MnSrGe(100) surface (P4/nmm), 9.9 Å film by DFT-HSE06 -> total magnetic moment per atom 1.24 Bohr magnetons per atom
rutile MoO2(101) surface, 5.2 Å film by vdW-DF2 -> total magnetic moment per atom 0.00 Bohr magnetons per atom
Ba4CrCuF12 (C2/m) by r2SCAN0 -> total magnetic moment per atom 0.17 Bohr magnetons per atom
CuCo5 (P-6m2) by DFT-r2SCAN -> total magnetic moment per atom 1.49 Bohr magnetons per atom
Al2Ni2Co(10-11) surface (R-3m), 9.1 Å film by DFT-HSE06 -> total magnetic moment per atom 0.47 Bohr magnetons per atom
Al3PdCo2(110) surface (P4/mmm), 4.0 Å film by r2SCAN+rVV10 -> total magnetic moment per atom 0.41 Bohr magnetons per atom
L12 FePd3 (Pm-3m), (311) surface, 3.5 Å film by DFT-HSE06 (remark: doubtful: the cells may be in different spin or electronic states, so their differences needn't come from the stated change) -> total magnetic moment per atom 1.11 Bohr magnetons per atom
Ni3Rh2, (0001) surface slab, about 10 Å thick ({111} on the underlying cubic axes) by DFT-PBEsol -> total magnetic moment per atom 0.73 Bohr magnetons per atom